First-principles data

gas-phase dissociative ionization e⁻ + SiH2Ph → SiHPh + H⁺ + 2 e⁻
functional: r2SCAN-D4//ωB97X-D3(BJ)
remark: not checked against measurements
thermodynamic threshold (T = 0 K): 16.65 eV

gas-phase dissociative ionization e⁻ + GaMe2(tBu) → GaMe(tBu) + CH3⁺ + 2 e⁻
functional: r2SCAN-D4//ωB97X-D3(BJ)
remark: not checked against measurements
thermodynamic threshold (T = 0 K): 13.07 eV

gas-phase dissociative ionization e⁻ + SnMeI → SnMe⁺ + I + 2 e⁻
functional: B2GP-PLYP-D3(BJ)//ωB97X-D3(BJ)
remark: not checked against measurements
thermodynamic threshold (T = 0 K): 9.59 eV

gas-phase dissociative electron attachment e⁻ + RhCp(CO)(CNMe) → Rh(CO)(CNMe) + Cp⁻, CNMe: methyl isocyanide
functional: PBE0-D3(BJ)//ωB97X-D3(BJ)
remark: not checked against measurements
thermodynamic threshold (T = 0 K): 1.77 eV

gas-phase dissociative electron attachment e⁻ + AsH2(tBu) → AsH(tBu)⁻ + H
functional: B2GP-PLYP-D3(BJ)//ωB97X-D3(BJ)
remark: not checked against measurements
thermodynamic threshold (T = 0 K): 2.00 eV

dissociative (e,2e) reaction of gas-phase As$_2$H$_4$ leading to neutral AsH$_2$AsH and the H⁺ ion, parent molecule: diarsane
functional: B2GP-PLYP-D3(BJ)//ωB97X-D3(BJ)
remark: this method's mean absolute error is over its lab check's limit
thermodynamic threshold (T = 0 K): 16.54 eV

gas-phase dissociative ionization e⁻ + MoO2Cl2(OMe2) → MoOCl2(OMe2) + O⁺ + 2 e⁻
functional: PBE0-D3(BJ)//ωB97X-D3(BJ)
remark: not checked against measurements
thermodynamic threshold (T = 0 K): 19.29 eV

gas-phase ion-pair formation e⁻ + HfCp2Me2 → HfCp2Me⁺ + CH3⁻ + e⁻
functional: r2SCAN-D4//ωB97X-D3(BJ)
remark: not checked against measurements
thermodynamic threshold (T = 0 K): 8.50 eV

gas-phase dissociative ionization e⁻ + SiH3(Me-amd) → SiH2(Me-amd) + H⁺ + 2 e⁻, Me-amd: N,N'-dimethylacetamidinato
functional: CCSD(T)//ωB97X-D3(BJ)
remark: not checked against measurements
thermodynamic threshold (T = 0 K): 17.49 eV

gas-phase dissociative ionization e⁻ + HfEt(NMe2)3 → HfEt(NMe2)2⁺ (rearranged) + NMe2 + 2 e⁻
functional: PBE0-D3(BJ)//ωB97X-D3(BJ)
remark: not checked against measurements
thermodynamic threshold (T = 0 K): 9.34 eV

gas-phase ion-pair formation e⁻ + GaH2(NMe2) → GaH(NMe2)⁺ + H⁻ + e⁻
functional: ωB97M-V//ωB97X-D3(BJ)
remark: not checked against measurements
thermodynamic threshold (T = 0 K): 9.26 eV

gas-phase dissociative ionization e⁻ + 1,3,5-C6H3F3 → C6H3F2 (SMILES Fc1c[c]cc(F)c1) + F⁺ + 2 e⁻, parent molecule: 1,3,5-trifluorobenzene
functional: r2SCAN-D4//ωB97X-D3(BJ)
thermodynamic threshold (T = 0 K): 22.80 eV

H⁺ ejection from gaseous CF$_3$CH=CHF under electron impact (products: CF$_3$CHCF + H⁺ + 2 e⁻), parent molecule: (E)-1,3,3,3-tetrafluoropropene
functional: r2SCAN-D4//ωB97X-D3(BJ)
thermodynamic threshold (T = 0 K): 18.21 eV

gas-phase ion-pair formation e⁻ + PMe2(NHMe) → PMe(NHMe)⁺ + CH3⁻ + e⁻
functional: r2SCAN-D4//ωB97X-D3(BJ)
remark: not checked against measurements
thermodynamic threshold (T = 0 K): 9.29 eV

electron-induced dipolar dissociation of gaseous SiHFI2 into H⁻ and SiFI2⁺
functional: B2GP-PLYP-D3(BJ)//ωB97X-D3(BJ)
remark: not checked against measurements
thermodynamic threshold (T = 0 K): 10.62 eV

gas-phase DEA reaction HfCl$_3$(NSi$_2$H$_6$) + e⁻ → HfCl$_2$(NSi$_2$H$_6$)⁻ + Cl
functional: ωB97M-V//ωB97X-D3(BJ)
remark: not checked against measurements
thermodynamic threshold (T = 0 K): 3.93 eV

WF$_3$⁻ formation through loss of neutral NH$_2$ in DEA to gaseous WF$_3$(NH$_2$)
functional: B2GP-PLYP-D3(BJ)//ωB97X-D3(BJ)
remark: not checked against measurements
thermodynamic threshold (T = 0 K): 2.59 eV

gas-phase dissociative ionization e⁻ + SiMe3F → SiMe3 + F⁺ + 2 e⁻
functional: CCSD(T)//ωB97X-D3(BJ)
remark: not checked against measurements
thermodynamic threshold (T = 0 K): 24.22 eV

the gas-phase dissociative electron attachment e⁻ + SiMe2(tBu) → SiMe2 + tBu⁻
functional: r2SCAN-D4//ωB97X-D3(BJ)
remark: not checked against measurements
thermodynamic threshold (T = 0 K): 2.53 eV

electron-induced dipolar dissociation (DD) of an isolated Hf(SH) molecule into Hf⁺ and [SH]⁻
functional: r2SCAN-D4//ωB97X-D3(BJ)
remark: not checked against measurements; an atom's spin-orbit lowering may be too small; the neutral has a lower form
thermodynamic threshold (T = 0 K): 8.17 eV

the gas-phase dissociative ionization e⁻ + AsClBr2 → AsClBr + Br⁺ + 2 e⁻
functional: CCSD(T)//ωB97X-D3(BJ)
remark: not checked against measurements
thermodynamic threshold (T = 0 K): 14.18 eV

the gas-phase dissociative electron attachment e⁻ + SiBr(NMe2) → SiBr + NMe2⁻
functional: ωB97M-V//ωB97X-D3(BJ)
remark: not checked against measurements
thermodynamic threshold (T = 0 K): 3.57 eV

the gas-phase dissociative electron attachment e⁻ + V(O)H3 → V(O)H2 + H⁻
functional: ωB97M-V//ωB97X-D3(BJ)
remark: not checked against measurements
thermodynamic threshold (T = 0 K): 1.26 eV

gas-phase ion-pair formation e⁻ + Sn(CH2SiMe3)Cl3 → Sn(CH2SiMe3)Cl2⁺ + Cl⁻ + e⁻
functional: r2SCAN-D4//ωB97X-D3(BJ)
remark: not checked against measurements
thermodynamic threshold (T = 0 K): 7.48 eV

gas-phase ion-pair formation e⁻ + Al(NMe3) → Al⁻ + NMe3⁺ + e⁻
functional: CCSD(T)//ωB97X-D3(BJ)
remark: not checked against measurements
thermodynamic threshold (T = 0 K): 8.04 eV

reaction GeOF$_2$(g) + e⁻ → GeOF⁺(g) + F(g) + 2e⁻
functional: PBE0-D3(BJ)//ωB97X-D3(BJ)
remark: not checked against measurements
thermodynamic threshold (T = 0 K): 14.71 eV

gas-phase dissociative electron attachment e⁻ + SiCl(NMe2) → SiCl + NMe2⁻
functional: PBE0-D3(BJ)//ωB97X-D3(BJ)
remark: not checked against measurements
thermodynamic threshold (T = 0 K): 3.50 eV

In(NCO)$_2$⁻ formation through loss of neutral NCO in DEA to gaseous In(NCO)$_3$
functional: PBE0-D3(BJ)//ωB97X-D3(BJ)
remark: not checked against measurements
thermodynamic threshold (T = 0 K): 0.00 eV

gas-phase DEA reaction SiHFClBr + e⁻ → SiHFCl⁻ + Br
functional: ωB97M-V//ωB97X-D3(BJ)
remark: not checked against measurements
thermodynamic threshold (T = 0 K): 1.93 eV

the gas-phase dissociative electron attachment e⁻ + WO(NMe2) → WO⁻ + NMe2
functional: r2SCAN-D4//ωB97X-D3(BJ)
remark: not checked against measurements
thermodynamic threshold (T = 0 K): 2.70 eV

gas-phase DEA reaction SOCl$_2$ + e⁻ → SCl$_2$⁻ + O
functional: CCSD(T)//ωB97X-D3(BJ)
remark: not checked against measurements
thermodynamic threshold (T = 0 K): 2.31 eV

reaction SbH$_2$(CH=CH2)(g) + e⁻ → SbH$_2$(g) + C$_2$H$_3$⁻(g)
functional: CCSD(T)//ωB97X-D3(BJ)
remark: not checked against measurements
thermodynamic threshold (T = 0 K): 2.04 eV